compound, case, method, remark, initial-state chemical shift of the In 1s binding energy from its mean in the defect-free film [eV], initial-state In 1s core-level shift (CLS) from the same atom's binding energy in the pristine structure [eV]
a-InGaZnO₄, "In atom (bonded to 5 O; to 6 O without the defect; 2.56 Å from the defect) at an O vacancy holding two H (charge 0; as two H on metals; the missing O was bonded to 3 In and 1 Ga; nearest metals Ga at 1.7 Å, In at 2.1 Å, In at 2.3 Å, In at 2.6 Å and Zn at 3.4 Å)", DFT (r2SCAN), not checked against measurements; a learned potential made the glass; with the core hole its sign may differ, 0.66, 0.24